First-principles data

Within r²SCAN, a (1 2 1)-oriented monoclinic Sc4SiTe3 surface (P2/c, No. 13) is found to have a work function φ of 3.50 eV. The (3 1 -1) surface plane of monoclinic titanium vanadium oxide (Ti2VO4) (C2/m, No. 12) (on: anion, u: Ti 0) was studied in r2SCAN+U with 0 eV on Ti, where its H adsorption energy at an anion site equals 0.96 eV. Within r2SCAN+rVV10, monoclinic HgC2NH8Br3 (P21/m, No. 11) is found to have a depth of the in-gap state of the self-trapped hole of 2.52 eV and a self-trapping energy E_ST of a hole of 0.98 eV. The (1 0 1) surface plane of tetragonal scandium silicide (Sc3Si) (P42/n, No. 86) was studied in r²SCAN, where its specific surface energy equals 1.31 J m⁻². Within band alignment in G0W0 (on r2SCAN's bands), the (1 1 0) surface plane of triclinic bismuth oxide (Bi4O7) (P-1, No. 2) is found to have an E_vac − E_VBM at the G0W0 level of 5.64 eV, an EA (G0W0) of 3.26 eV, a G₀W₀ band-edge margin for HER at pH 7 of 0.77 eV, an E(O2/H2O) − E_VBM (G0W0, pH 7) of 0.39 eV and a limiting overpotential available for splitting neutral water at the most stable facet from one-shot GW of 0.39 eV. Within RPBE, the (11-20) surface of Fe2Co3Ge (P-3m1) is found to have a work function φ of 4.59 eV. Within r2SCAN+rVV10, hexagonal tantalum vanadium germanide (Ta2V3Ge) (P63/mmc, No. 194) is found to have a calculated band gap of 0.00 eV. Within an optimally tuned hybrid (PBE-based, with a spin-orbit correction), orthorhombic cesium silver niobium selenide (Cs2AgNbSe4) (Fddd, No. 70) is found to have an offset of the lowest direct gap above the band gap, calculated with the optimally tuned hybrid of 0.13 eV. Within r²SCAN, the (10-10) surface plane of indium nitride (InN) is found to have an ionisation energy of 5.23 eV. triclinic potassium bismuth copper sulfide (KBiCu2S3) (P-1, No. 2) was studied in r2SCAN+rVV10, where its formation enthalpy equals -0.60 eV atom⁻¹. monoclinic WTeSe (C2/m, No. 12) was studied in r2SCAN+rVV10, where its sliding barrier ΔE_slide equals 1.58 meV Å⁻² and its sliding energy barrier (higher value if there are two interlayer gaps) equals 1.58 meV Å⁻². The (1 1 0) surface plane of tetragonal palladium telluride (Pd8Te) (I4/mmm, No. 139) was studied in r²SCAN, where its specific surface energy equals 1.34 J m⁻². The (001) surface of Ca2TiPt7As3 (I-4m2) was studied in the study of adsorption in HSE06 (starting from r2SCAN's structures), where its HSE06 adsorption energy of CO equals -1.762 eV. a (1 1 0)-oriented cubic ordered Mg0.75Cd0.25Se surface (P-43m, No. 215) was studied in DD-RSH-CAM, as a correction to r2SCAN+rVV10, where its ionization energy (IE) calculated with the DD-RSH-CAM hybrid functional equals 7.26 eV and its electron affinity (EA) from the DD-RSH-CAM hybrid functional equals 3.41 eV. The (102) surface of MgCdSe2 (I-42d) was studied in r2SCAN+rVV10, where its specific surface energy equals 0.56 J m⁻². Within DD-RSH-CAM, tetragonal LiSiBO4 (I-4, No. 82) is found to have a calculated band gap of 11.32 eV.